With DFT-PBEsol, we obtain for O diffusion along the [12̄10] symmetric tilt boundary with a (101̄1) boundary plane in hcp Ti (remark: the same calculation in r2SCAN missed its lab check) a relative energy of substitutional O, referenced to the most stable O state there of 1.85 eV and an interstitial oxygen energy relative to the most stable oxygen state there of 0.00 eV.